* gaseous CH2Br, name: bromomethyl radical: ωB97X-D3(BJ) harmonic frequency ω_1 (of 6 modes, lowest first) 196 cm⁻¹, harmonic frequency ω_2 (of 6 modes, lowest first) 737 cm⁻¹, harmonic frequency ω_3 (of 6 modes, lowest first) 940 cm⁻¹, harmonic frequency ω_4 (of 6 modes, lowest first) 1403 cm⁻¹, harmonic frequency ω_5 (of 6 modes, lowest first) 3202 cm⁻¹, harmonic frequency ω_6 (of 6 modes, lowest first) 3353 cm⁻¹
* zinc-blende SiGe (F-43m), P on Si's site next to interstitial H, an ordered alloy, charge +1, spin 1/2, about C3v symmetry, nucleus: Si with 4 Ge at 2.38 to 2.40 Å, 6.57 Å from the atom with the most spin, mean of 3 alike: PBEsol on HSE06 geometries (remark: this charge is never the stable one) net spin within the atom's Voronoi cell 0.009 electrons
* Si(111) with one Cl on each top Si atom, etch step (*Si)2SiCl2 + HCl(g) → (*Si)SiCl3 + *SiH (HCl breaking the Si-Si back bond; once the site has reacted with 1 HCl), surface unit cell of 1.15 nm²: ωB97M-V//r2SCAN+rVV10 (remark: r2SCAN+rVV10 missed its lab check on barriers; includes the strain of a crowded layer) intrinsic activation energy (relative to the adsorbed reactant) 3.02 eV, transition-state energy vs. reactants at infinite separation 2.86 eV, energy barrier for the back reaction 2.87 eV, overall energy barrier (largest energy rise from any state to any later state) 3.02 eV
* L12 Al3Lu (Pm-3m, no. 221): RPBE + Boltzmann transport (remark: the same calculation in r2SCAN missed its lab check) electron mean free path at 295 K, ρλ/ρph 13.7 nm, current-weighted average mean free path of electrons at 295 K 15.0 nm